gaseous Ru(CO)2(tBu-dad), name: dicarbonyl(1,4-di-tert-butyl-1,4-diazabutadiene)ruthenium
functional: ωB97X-D3(BJ)
remark: a ground state's spin is unsure
net Hirshfeld charge on the Ru atom: 0.34 e
Hirshfeld charge per carbonyl ligand: -0.09 e
Hirshfeld charge on the 1,4-di-tert-butyl-1,4-diazabutadiene ligand: -0.14 e
Ru Hirshfeld spin population: 1.00
Hirshfeld spin population ρs of each carbonyl: 0.04
Hirshfeld spin population on the 1,4-di-tert-butyl-1,4-diazabutadiene ligand: 0.92